Computed values

ZnInGaO4 [R3m], substitutional W on the Ga site (W_Ga), ordered structure, +3 charge state
functional: r2SCAN
radial distance R of the 3 nearest O atoms from W: 1.83 Å
radial force constant k_r between W and each of its 3 nearest O neighbours: 25.8 eV/Å²
tungsten–oxygen separation for the 4th to 5th closest neighbouring oxygen atoms: 1.92 Å
k_stretch(W–O) for the 4th–5th nearest O: 12.2 eV/Å²

monoclinic HfO2, substitutional W on the Hf site (W_Hf), charge state +2
functional: r2SCAN
4th shortest W–O interatomic distance: 2.01 Å
W–O stretching force constant for the 4th nearest O atom: 6.9 eV/Å²
5th shortest W–O interatomic distance: 2.03 Å
W–O stretching force constant for the 5th nearest O atom: 5.1 eV/Å²
6th shortest W–O interatomic distance: 2.14 Å
W–O stretching force constant for the 6th nearest O atom: 1.6 eV/Å²

beta-Ga2O3 [C2/m], substitutional W on the Ga site (W_Ga), octahedral Ga site, +3 charge state
functional: r2SCAN
tungsten–oxygen separation for the 5th to 6th closest neighbouring oxygen atoms: 2.02 Å
k_stretch(W–O) for the 5th–6th nearest O: 4.8 eV/Å²